DFT results

With rev-vdW-DF2, we obtain for the reaction AlHCl2* → AlHCl* + Cl* on Al-terminated γ-TiAl(110) an Al-Cl bond length in the transition state (breaking bond) of 3.02 Å, a magnitude of the imaginary vibrational wavenumber at the saddle point, slab kept rigid of 79 cm⁻¹, a net adsorbate charge at the transition state from Bader analysis of -1.50 e and a zero-point energy correction to the forward activation energy of -0.02 eV.
With rev-vdW-DF2, we obtain for the reaction Al(acac)Cl* → Al(acac)* + Cl* on Al/Rh-terminated RhAl(110) (acac: acetylacetonate) an Al-Cl bond length in the transition state (breaking bond) of 2.70 Å, a magnitude of the imaginary vibrational wavenumber at the saddle point, slab kept rigid of 56 cm⁻¹, a net adsorbate charge at the transition state from Bader analysis of 0.50 e and a zero-point energy correction to the forward activation energy of 0.02 eV.
With rev-vdW-DF2, we obtain for the elementary step AlHCl2* + * → AlHCl* + Cl* on Al3Ti(110) with Al termination an Al-Cl bond length in the transition state (breaking bond) of 2.99 Å, a magnitude of the imaginary vibrational wavenumber at the saddle point, slab kept rigid of 79 cm⁻¹, a net adsorbate charge at the transition state from Bader analysis of -1.43 e and a zero-point energy correction to the forward activation energy of -0.02 eV.
With rev-vdW-DF2, we obtain for the dissociation of adsorbed AlCl4 into adsorbed AlCl3 and Cl on the Al/Co-terminated CoAl(110) surface (remark: the barrier may be too low, as DFT didn't follow the whole path) an Al-Cl bond length in the transition state (breaking bond) of 3.00 Å, a magnitude of the imaginary vibrational wavenumber at the saddle point, slab kept rigid of 105 cm⁻¹, a net adsorbate charge at the transition state from Bader analysis of -1.08 e and a zero-point energy correction to the forward activation energy of -0.01 eV.
Calculations on the dissociation of adsorbed AlBrCl3 into adsorbed AlBrCl2 and Cl on the Al/Sc-terminated Al3Sc(111) surface with rev-vdW-DF2 yield an Al-Cl bond length in the transition state (breaking bond) of 2.36 Å, a magnitude of the imaginary vibrational wavenumber at the saddle point, slab kept rigid of 79 cm⁻¹, a net adsorbate charge at the transition state from Bader analysis of -0.97 e and a zero-point energy correction to the forward activation energy of -0.01 eV.
With rev-vdW-DF2, we obtain for AlCl3* → AlCl2* + Cl* on Al-terminated θ-CuAl2(001) with 21.9 Cu/nm² preadsorbed (cell cross-section 1.46 nm^2) (remark: the layer has a lower arrangement that the search missed; the barrier may be too high, as the path starts above the reactants' lowest state; the saddle has no imaginary mode on a rigid slab; the surface itself rearranges; counts from the reactant's rearranged layer; the top may be too high, as its layer is in a higher form than the reactant's; the layer is metastable; the saddle is mainly another motion than the bond's breaking) an Al-Cl bond length in the transition state (breaking bond) of 2.25 Å, a net adsorbate charge at the transition state from Bader analysis of -0.06 e and a zero-point energy correction to the forward activation energy of -0.01 eV.
With rev-vdW-DF2, we obtain for the reaction AlCl* → Al* + Cl* on Mo(321) an Al-Cl bond length in the transition state (breaking bond) of 3.05 Å, a magnitude of the imaginary vibrational wavenumber at the saddle point, slab kept rigid of 33 cm⁻¹, a net adsorbate charge at the transition state from Bader analysis of -0.04 e and a zero-point energy correction to the forward activation energy of -0.01 eV.
With rev-vdW-DF2, we obtain for the dissociation of adsorbed AlCl4 into adsorbed AlCl3 and Cl on the Al/Ni-terminated NiAl(110) surface an Al-Cl bond length in the transition state (breaking bond) of 2.29 Å, a magnitude of the imaginary vibrational wavenumber at the saddle point, slab kept rigid of 94 cm⁻¹, a net adsorbate charge at the transition state from Bader analysis of -0.79 e and a zero-point energy correction to the forward activation energy of -0.01 eV.